First-principles data

According to DFT-HSE06, Os replacing Mg in MgO (charge +1, spin 1/2, about D4h symmetry, nucleus: Mg with 6 O at 2.07 to 2.13 Å, 3.02 Å from the atom with the most spin, mean of 4 alike) has a ²⁵Mg nuclear quadrupole coupling constant of -1.73 MHz, an asymmetry parameter of the electric-field-gradient (EFG) tensor of 0.36, a spin-up minus spin-down electron count in the atom's Voronoi cell of 0.002 electrons and a l = 0 projected spin population in the atom's PAW sphere of 0.001 electrons.